| Compound | Space group | Method | 4d orbital population per Y atom (occupied states) | Y 4d-band center vs. EF (occupied states) [eV] | 5s orbital population per In atom (occupied states) | In 5s-band center vs. EF (occupied states) [eV] | 5p orbital population per In atom (occupied states) | In 5p-band center vs. EF (occupied states) [eV] |
|---|---|---|---|---|---|---|---|---|
| CaY5In6 | Immm | r²SCAN | 2.1 | -2.02 | 1.2 | -5.86 | 2.3 | -2.17 |